Calculations on AlReTh (Imm2, #44) with r2SCAN+rVV10 yield a density of 12.45 g/cm³, a cohesive energy of 6.32 eV/atom and a states at Fermi level of 0.725 per eV per atom.
Calculations on Br2Cd2Cl3Li (P3m1, #156) with r2SCAN+D4 yield a density of 4.00 g/cm³ and an energy above competing phases of 33 meV/atom.
As measured, GaSeCl (phase not stated) has a density of 3.54 g/cm³. Calculations on GaSeCl (Pnnm) with r2SCAN+D4 yield a density of 4.02 g/cm³ and an energy above competing phases of -42 meV/atom.
With r2SCAN+rVV10, we obtain for I4Li2Zn (I-4, #82) a density of 4.14 g/cm³ and a cohesive energy of 2.60 eV/atom.
With r²SCAN, we obtain for Cs3CuTiS4 (P2/c) a density of 3.39 g/cm³, an energy above competing phases of 1 meV/atom and a cohesive energy of 3.90 eV/atom.
With r2SCAN+rVV10, we obtain for GaRhTi (P6_3/mmc, #194) a density of 8.48 g/cm³, an energy above competing phases of 22 meV/atom, a cohesive energy of 5.39 eV/atom and a states at Fermi level of 0.35 per eV per atom.
With r2SCAN+rVV10, we obtain for F4O12Te7 (P1, #1) a density of 5.62 g/cm³, an energy above competing phases of 35 meV/atom and a cohesive energy of 3.76 eV/atom.
Calculations on LiPZn (P6_3mc, #186) with GGA-PBEsol yield a density of 3.90 g/cm³.
With r²SCAN, we obtain for CuIK4O2 (Cmmm, #65) a density of 3.04 g/cm³ and a cohesive energy of 3.02 eV/atom.
With r²SCAN, we obtain for FeGaN2 (I-42d, #122) a density of 5.63 g/cm³, an energy above competing phases of 56 meV/atom and a cohesive energy of 4.61 eV/atom.
With r2SCAN+rVV10, we obtain for AsCa (P-62m, #189) a density of 3.67 g/cm³, an energy above competing phases of -35 meV/atom and a cohesive energy of 3.93 eV/atom.
With r²SCAN, we obtain for BaLi6Pd (Immm, #71) a density of 2.50 g/cm³, an energy above competing phases of 52 meV/atom, a cohesive energy of 2.05 eV/atom and a states at Fermi level of 0.50 per eV per atom.
With r2SCAN+rVV10, we obtain for LiPS4 (C2/m, #12) a density of 1.95 g/cm³, an energy above competing phases of 40 meV/atom and a cohesive energy of 3.45 eV/atom.
Calculations on Bi2ClF5 (Cm) with vdW-DF-cx yield a density of 6.93 g/cm³ and an energy above competing phases of 63 meV/atom.
Calculations on Li2O4SrTi (I-42m, #121) with r²SCAN yield a density of 3.68 g/cm³ and an energy above competing phases of -10 meV/atom.
With r²SCAN, we obtain for InN3Ti4 (P6_3/mmc, #194) a density of 6.12 g/cm³, an energy above competing phases of -14 meV/atom, a cohesive energy of 6.03 eV/atom and a states at Fermi level of 0.23 per eV per atom.